DFT results

- RhSb (space group P213): HSE03 calculated E_gap 0.00 eV
- Nb10FeCo (space group I4/mmm): HSEsol calculated E_gap 0.00 eV